| Crystal | Space group | Case | Functional | Remark | Result | experiment |
|---|---|---|---|---|---|---|
| monoclinic Ga5Al3As4Sb4 | Cm | ε_[100] = +1%, uniaxial | RPBE | - | theoretical band-gap energy 0.00 eV | - |
| tetragonal MnFeCo2 | P4mm | ε_[100] = +0.5%, uniaxial | r²SCAN | - | density of states N(E) averaged over approximately E_F ± 0.2 eV 0.727 states/eV per atom; average Fermi velocity 3.324 10⁵ m/s; spin polarization ratio near the Fermi energy -34.32 %; largest local magnetic moment (spin contribution) 2.988 Bohr magnetons | - |
| orthorhombic MgAg2 | Immm | ε_[001] = -1.5%, uniaxial | EAM (force field) | doubtful: it relaxed to a cell whose proportions differ from the given one's by over 8%; without LO-TO splitting | highest phonon wavenumber at q = 0 (without LO–TO splitting) 270 cm⁻¹ | - |
| orthorhombic KLaZr2O6 | Amm2 | - | SevenNet-0+D3(BJ) (machine-learned potential) | - | softest optical mode frequency at q = 0 (negative if unstable) -40.30 cm⁻¹ | - |
| tetragonal rutile SnO2 | - | - | GGA-PBEsol | - | heat of formation -1.78 eV atom⁻¹ | formation enthalpy = -580 kJ/mol (rutile) |
| orthorhombic Pb2ZrTiO6 | Pmm2 | ε_[001] = -1%, uniaxial | LDA | doubtful | hole eff. mass (directional harmonic avg.) 0.531 mₑ | - |
| SnHg3Se3Te | Pm | - | rev-vdW-DF2 | - | average distance from the Hg site to its 3 nearest neighbors 2.690 Å | - |
| InGa5Se4S2 | Cm | +1.2% biaxial strain in the (100) plane | PBE+D3(BJ) | - | electron band mass 0.13 mₑ | - |
| tetragonal Al2SbAs | P-4m2 | - | LAK | - | hole eff. mass (directional harmonic avg.) 0.227 mₑ | - |
| trigonal HfZrSe3Te | P3m1 | - | r²SCAN+D3(BJ) | - | heat of formation -1.42 eV atom⁻¹ | - |
| orthorhombic HfTi2VS8 | Pmmm | biaxial ε_∥ = -2%, (100) plane | SevenNet-0 (machine-learned potential) | - | cell volume per atom 19.8 A^3/atom | - |
| α-MoB2 | P6/mmm | - | AM05 | - | density of states N(E) averaged over approximately E_F ± 0.2 eV 0.478 states/eV per atom; average Fermi velocity 6.590 10⁵ m/s | - |
| Cd4SSe2Te | Pm | - | GGA-PBE | - | softest optical mode frequency at q = 0 (negative if unstable) 27.09 cm⁻¹ | - |
| orthorhombic W2MoS9 | Cmmm | - | PET-OMAD-S (machine-learned potential) | - | softest optical mode frequency at q = 0 (negative if unstable) -128.8 cm⁻¹ | - |
| tetragonal Y2ScGaN4 | P4mm | - | LDA | - | heat of formation -1.65 eV atom⁻¹ | - |
| ilmenite-type LiNbO3 | R-3 | at 8 GPa | HSE06@PBE | - | theoretical band-gap energy 5.78 eV | LiNbO3 (R3c) at ambient pressure: band gap = 4.0 eV (approximate) |
| tetragonal Ba2TiSnO6 | P4/mmm | at 4 GPa | GGA-PBEsol | - | cell volume per atom 13.1 A^3/atom | - |
| half-Heusler TaFeSb | F-43m | ε_[110] = -1.5%, uniaxial | GGA-PBE | doubtful | hole eff. mass (directional harmonic avg.) 0.980 mₑ | - |
| Fe2Co2N | P4/mmm | +0.8% biaxial strain in the (001) plane | GGA-PBE | - | ε_zz (z normal to the (001) plane) -0.499 % | - |
| SrTi2ZrO6 | P4/mmm | at 12 GPa | GGA-PBE | - | theoretical band-gap energy 0.00 eV | - |
| Al8As7Sb | Pmm2 | - | HSE06@PBE | - | theoretical band-gap energy 1.67 eV | - |
| tetragonal CaSe2 | I4/mmm | ε_[001] = +3%, uniaxial | PBE+D3(BJ) | - | softest optical mode frequency at q = 0 (negative if unstable) 34.69 cm⁻¹ | - |
| trigonal MgCd2S2Se | P3m1 | -2.4% biaxial strain parallel to (11-20), zero out-of-plane strain | GGA-PBEsol | - | strain energy E_s 12.75 meV/atom; half-trace of the in-plane stress tensor (compression negative) -3.308 GPa | - |
| orthorhombic WMo3Te8 | Pmm2 | biaxial ε_∥ = -0.8%, (010) plane | HSE06@PBE | - | theoretical direct band gap 1.222 eV | - |